{"compound": "CmCl3", "space_group": "P63/m", "method": "PBEsol+SOC", "largest on-site spin moment [Bohr magnetons]": 6.483, "magnitude of the largest atomic orbital magnetic moment [Bohr magnetons]": 0.089}
{"compound": "AgCN4H4", "space_group": "P-1", "system": "neutral H vacancy (site 4 of 4), 40-atom cell", "method": "rVV10", "remark": "doubtful: differences from other cells or methods may come from unequal k-meshes, smearings or other settings", "largest on-site spin moment [Bohr magnetons]": 0.188}
{"compound": "VIn15Se16", "space_group": "#156", "method": "LDA", "largest on-site spin moment [Bohr magnetons]": 1.794}
{"compound": "double perovskite Ba2YOsO6", "system": "zirconium-on-yttrium substitution, 1 of 4 replaced", "method": "revPBE0", "remark": "not the ground state; doubtful: differences from other cells or methods may come from unequal k-meshes, smearings or other settings", "largest on-site spin moment [Bohr magnetons]": 1.934}